DFT (LDA) gives NbMoN2 [P-6m2] (remark: doubtful: it includes the strain energy of another functional's geometry) a ΔH_f of -1.1 eV/atom.

PET-OMat-S (machine-learned potential) predicts that Co4Ag3 [R-3m] (-0.75% uniaxial strain along [11-20]) has an energy relative to the unstrained structure of 0.375 meV/atom and a σ (uniaxial, tension positive) of -1.199 GPa.

DFT-PBEsol gives Hg3STe2 [P3m1] an average volume per atom of 32 Å³ per atom.

DFT-r2SCAN predicts that Mg3MnO4 [Pmmm] has a net spin moment of 0.0 μB/atom.